DFT results

- SrNiBi2 (P4/nmm): r2SCAN+rVV10 interband ε2 (0.5 eV) 43, interband ε2 (0.75 eV) 26, interband ε2 (1 eV) 12, interband ε2 (1.25 eV) 13, interband ε2 (1.5 eV) 9.8, interband ε2 (2 eV) 7.0
- Pt2GaSe3 (P-3m1): r2SCAN+rVV10 interband ε2 (3 eV) 17, interband ε2 (5 eV) 8.7
- LaMg₁₀Ag₂ (Fmmm): r2SCAN interband ε2 (0.5 eV) 124, interband ε2 (0.75 eV) 68, interband ε2 (1 eV) 45, interband ε2 (1.25 eV) 35, interband ε2 (1.5 eV) 32, interband ε2 (2 eV) 16
- YbHg₂ (P6/mmm): r2SCAN interband ε2 (3 eV) 5.6, interband ε2 (5 eV) 4.7